Calculated properties

formula, symmetry, system, functional, free-to-bound emission linewidth at room temperature (electron capture in charge state 0) [eV]
rhombohedral In6O12Te, R-3, Sb replacing Te, r2SCAN with HSE06 band edges, 0.61